[RPBE ΔSCF on r²SCAN+rVV10 geometries] pristine NiSi(010) in the Pnma setting with b as the smallest lattice parameter, surface Si atom (bonded to 4 Ni and Si, and to C of the adsorbate; 0.1 Å above the adsorbate-free surface's top heavy atom) beside intact adsorbed CO2, θ = 0.89 nm⁻² (remark: its lab check passed, but had no case like this; the thin slab distorts; the surface is metastable, as it has a lower form): Si 2p3/2 XPS peak position on a Fermi-referenced binding-energy scale calibrated with one measured line = 99.30 eV, XPS chemical shift of Si 2p3/2 from the substrate component = -0.38 eV
[RPBE + harmonic transition-state theory on rescaled r²SCAN geometries and vibrations] TaN in P-6m2, He migration by the interstitial mechanism, in the fastest direction, along [001] (remark: not checked against measurements; most of the impurity would be trapped at vacancies, so a measured diffusivity would be lower): log₁₀[D(100 °C)/(m² s⁻¹)] = -20.5, log₁₀[D(400 °C)/(m² s⁻¹)] = -14.0, log₁₀[D(800 °C)/(m² s⁻¹)] = -11.0, activation energy for diffusion from the Arrhenius slope at 400 °C = 1.08 eV, log10 of the diffusion pre-exponential factor D0 (m²/s) at 400 °C = -6.0
[transition-state theory on r²SCAN-D4//ωB97M-V with Lindemann falloff] gas-phase reaction CH3F → CHF + H2 (remark: the same calculation in ωB97M-V missed its lab check on main-group rates): log10 of the rate coefficient in s⁻¹ at 300 °C with N2 as bath gas at 100 Pa = -23.4
[ωB97M-V//ωB97X-D3(BJ)] gaseous Ta(NEtMe), name: (ethylmethylamido)tantalum: electronic energy difference E(quintet) − E(triplet) = 0.54 eV
[LAK ΔSCF on r²SCAN geometries] a-InGaZnO (In:Ga:Zn = 3:1:2), In atom (neighbours O at 2.03, 2.14, 2.15, 2.15 and 2.35 Å; nearest metal Zn at 3.01 Å; 2.36 Å from the defect) at an O vacancy (charge +2; the missing O was bonded to 3 In and 1 Zn; nearest metals In at 2.4 Å, In at 2.4 Å, In at 2.4 Å, Zn at 2.9 Å and In at 3.2 Å) (remark: not checked against measurements; a learned potential made the glass; without the cell's charged background, about 0.2 eV higher per unit of positive charge): In 3d XPS binding energy shift vs. the mean over In atoms in the defect-free film = 0.44 eV
[r²SCAN+rVV10] otherwise clean Si(001)-2×1 with an in-plane strain of −1.5%, reaction PH2* → PH* + H* (decomposition of an adsorbed fragment; the group's H moves to a surface Si atom that is two bonds from its site, and its P atom bonds to a surface Si atom that is two bonds from its site) at the two atoms of one dimer (Si-PH2 and Si-H), periodic surface cell, 2.29 nm² (remark: a bare dimer is flat rather than buckled in some state): zero-point energy difference between transition state and initial state = -0.11 eV, zero-point vibrational energy (ZPVE) correction to the reaction energy = 0.00 eV
[rev-vdW-DF2] MoBr_ads on molybdenum (111): sum of net atomic Bader charges over the adsorbate = -0.43 e, adsorbate-induced work function change, one adsorbate per 1.2 nm² = 0.20 eV, wavenumber of the stiffest harmonic adsorbate mode = 230 cm⁻¹
[r²SCAN+rVV10] non-crystalline SiO2 with 4.1 surface OH groups per square nanometer, reaction MeSH → SMe* + H* (by S-H scission, opening one of the surface's Si-O bonds; MeSH = methanethiol), simulation cell cross-section 1.45 nm² (remark: one patch of a glass that a learned potential made; the slab has a lower form): dTS(H–O) of the bond formed in the reaction = 1.22 Å, dTS(S–Si) of the bond formed in the reaction = 2.31 Å, S–H separation at the saddle point for the bond that breaks = 1.61 Å, O–Si separation at the saddle point for the bond that breaks = 1.86 Å, TS imaginary frequency (lower bound) = 973 cm⁻¹
[r2SCAN] amorphous InGaZnO4, Ga atom (bonded to 5 O; to 4 O without the defect; 2.32 Å from the defect) at interstitial H (charge +1; as a hydroxyl; nearest metals Ga at 2.3 Å, Zn at 2.6 Å, In at 2.8 Å, In at 2.9 Å and In at 3.0 Å) (remark: not checked against measurements; a learned potential made the glass; includes a lasting rearrangement of the glass; without the cell's charged background, about 0.2 eV higher per unit of positive charge; with the core hole its sign may differ): Ga 1s binding energy shift in the initial-state approximation, relative to the Ga mean in the pristine film = -0.04 eV, Ga 1s binding energy shift in the initial-state approximation, relative to the same atom without the defect = -0.04 eV
[HSE06 on r²SCAN geometries] Ga-Zn-O in the amorphous phase (Ga:Zn at. ratio 1:5), H atom (of a hydroxyl; nearest O at 0.967 and 2.48 Å; its O has Zn at 1.94 Å (which has 4 O), Zn at 2.08 Å (4 O), Zn at 2.12 Å (4 O)) at interstitial H (charge +1; as a hydroxyl; nearest metals Zn at 2.4 Å, Zn at 2.6 Å, Zn at 2.6 Å, Zn at 2.6 Å and Zn at 2.7 Å) (remark: such values missed their lab check, which had only other elements; a learned potential made the glass): ²H quadrupolar coupling constant (C_Q) = 0.299 MHz, quadrupolar asymmetry parameter ηQ = 0.04
[rev-vdW-DF2] Mo(CH3C(CH2)(CH3)N) adsorbed on Mo/Si-terminated tetragonal MoSi2(110): minimum bond length from adsorbed-species molybdenum to surface silicon = 2.25 Å, d_min(Mo_ads-Mo_surf) = 2.47 Å, minimum bond length from adsorbed-species carbon to surface silicon = 1.97 Å, minimum bond length from adsorbed-species carbon to surface molybdenum = 2.64 Å, minimum bond length from adsorbed-species hydrogen to surface molybdenum = 2.05 Å, minimum bond length from adsorbed-species nitrogen to surface silicon = 1.86 Å
[ωB97M-V/SMD//B3LYP-D4] second transition state in the aqueous cleavage of the Si-O bond of Si(OH)2-O in the ring Si(OH)2O(Si(OH)2O)2 (a cluster model of strained SiO2) by HF, 3 further explicit waters, etchant at 1 mol/L, associative path; at this point: Si-O breaks and H transfer: Si-O WBO (bond to leaving group) = 0.41, central Si atomic charge (IAO) = 1.92 e, intrinsic atomic orbital (IAO) charge of the departing oxygen = -0.94 e
[PBE0-D3(BJ)//ωB97X-D3(BJ)] the gas-phase oxidative addition Rh(acac) + Si2H6 → Rh(SiH3)2(acac), acac: acetylacetonate (remark: the same calculation in ωB97M-V missed its lab check on activation energies; a ground state's spin is unsure; one step's saddle wasn't found in DFT): TS enthalpy at 298 K relative to separated reactants (singlet pathway, step 2 of 2) = -231.7 kJ/mol
[r²SCAN+rVV10] H-covered (000-1) surface of GaN, reaction GaCH3(g) + H* → GaH(CH3)* (insertion in a surface bond) at a surface N atom, fractional H surface coverage 0.75, slab supercell with 1.05 nm² surface area per side (remark: not checked against measurements): energy barrier measured from the adsorbed state = 1.09 eV, transition-state energy relative to the separated reactants = -0.26 eV, activation energy for the back reaction = 1.34 eV
[PBEsol on r²SCAN+rVV10 geometries] a free-standing (111) film of 4 cation layers cut from polar orthorhombic (Pca21) HfO2, polar axis c, bare (remark: not checked against measurements): bulk energy of the parent phase with respect to monoclinic P21/c bulk = 60.0 meV per cation, E_vac at the face with positive polarisation charge referenced to E_vac at the face with negative polarisation charge = -1.61 eV
[transition-state theory on optB88-vdW//r²SCAN+rVV10 (no better than guessing on published processes)] bare Mo(110) versus methylated amorphous SiO2 (a model of SiOCH), with 2.8 Si-CH3 and 1.4 OH per nm², initial uptake of MoCl5 after the inhibitor acetylacetone (enol) (100 Pa; a full layer wherever it stays), precursor at 10 Pa (remark: r2SCAN+rVV10 missed its lab check on sticking probabilities; first steps on ideal surfaces, not a film's selectivity; one patch of a glass that a learned potential made; the limits are for a further step that takes 1 s or no time; the slab may have a lower form; this approach missed its lab check on selectivity; uptake on Mo(110) is rough): lower limit of log10 r_uptake(Mo(110)) − log10 r_uptake(SiOCH) at 250 °C = -2.3, lower limit of log10 r_uptake(Mo(110)) − log10 r_uptake(SiOCH) at 400 °C = -4.8, lower limit of log10 r_uptake(Mo(110)) − log10 r_uptake(SiOCH) at 550 °C = -6.3, upper bound of log_10(r_Mo(110)/r_SiOCH), r = uptake rate, at 250 °C = 2.3, upper bound of log_10(r_Mo(110)/r_SiOCH), r = uptake rate, at 400 °C = 1.2, upper bound of log_10(r_Mo(110)/r_SiOCH), r = uptake rate, at 550 °C = 1.0
[RPBE on rescaled r²SCAN geometries] WC in P-6m2, no. 187, self-supporting film (orientation (11-20), thickness 1.17 nm), number of atomic layers N = 8 (remark: functionals differ widely on its moments): Fermi-level DOS per atom = 0.276 states/(eV atom)
[scalar-relativistic ωB97M-V] free pair of neutral nitrogen and niobium atoms, collision: head-on, energy: CM frame, electronic state: lowest found (remark: not checked against measurements): r_min(E = 1000 eV) = 0.4176 Å, r_min(E = 3000 eV) = 0.2702 Å
[LAK on r²SCAN geometries] amorphous Ga-Zn oxide (Ga:Zn = 1:2), Zn atom (bonded to 4 O; 3.55 Å from the defect) at an O vacancy (charge 0; the missing O was bonded to 1 Ga and 2 Zn; nearest metals Ga at 1.5 Å, Zn at 1.6 Å, Zn at 2.0 Å, Ga at 3.1 Å and Zn at 3.6 Å) (remark: such values missed their lab check; a learned potential made the glass): zinc-67 quadrupolar coupling C_Q = -14.1 MHz
[PBEsol on r²SCAN+rVV10 geometries] 180° polarization domain wall on (11-20) in wurtzite-structure Al0.667Y0.333N, armchair inversion domain boundary, single random configuration of 240 sites (remark: not checked against measurements): areal energy density of the domain wall = 193 mJ/m², mean domain-wall motion barrier (rigid planar wall, one step) = 154 mJ/m²
[TASK on r²SCAN+rVV10 geometries] orthorhombic (Pca2_1) Hf0.5Zr0.5O2(001) ferroelectric capacitor with Mo(110) electrodes at zero bias, 8 cation planes thick, ordered alloy, bcc Mo strained to fit the film, abrupt single-domain model, polarization counted from cubic fluorite, with 1/2 O removed and 1/2 N added for each outermost cation at its top interface, polarized toward the top interface (remark: not checked against measurements): top-interface CBO shift from the stoichiometric-interface value = -0.07 eV
[r²SCAN+rVV10//rev-vdW-DF2] surface reaction HCN_ads → CN_ads + H_ads on single-crystal Rh(111) (remark: the same calculation in rev-vdW-DF2 missed its lab check; the slab's lower magnetic state isn't used): reaction barrier measured from the adsorbed reactant = 0.76 eV, Ea,app (from the gas-phase reactant) = -1.03 eV
[r2SCAN] polar Pca2₁ ZrO2 with anion-site N at 3.12% and charge-compensating O vacancies at 1.56% of the O sites, +2% biaxially strained (111) film, modeled with a cell of Zr32O61N2 (remark: not checked against measurements): tr(ε^S)/3 (static, relative) = 28.5, static dielectric constant normal to the film at fixed strain = 27.9, ε∞ (mean) = 5.11, static k value along the long a-axis at fixed strain = 23.0, static dielectric tensor component ε22 at constant strain = 30.3, clamped static relative permittivity along the polar axis c = 32.1
[ωB97X-D3(BJ)] gaseous Fe(CO)4(PH3)⁻, doublet, in loosely held pieces, anion of: tetracarbonyl(phosphine)iron: zero point energy (ZPE) = 1.576 eV